DFT results

| compound | space group | functional | remark | result |
|---|---|---|---|---|
| Zr16Al4C13S7 | P3m1 | r2SCAN meta-GGA | - | density 5.46 g/cm³; energy above competing phases 72 meV/atom; cohesive energy 6.79 eV/atom; states at Fermi level 0.14 per eV per atom |
| Al2Ge5O13 | P2/m | G0W0 with the Wannier-Mott model (from r2SCAN) | with the binding by the Wannier-Mott model | computed optical gap by G0W0 and the Bethe-Salpeter equation 4.76 eV; energy of the lowest direct exciton by G0W0 and the Bethe-Salpeter equation 4.76 eV |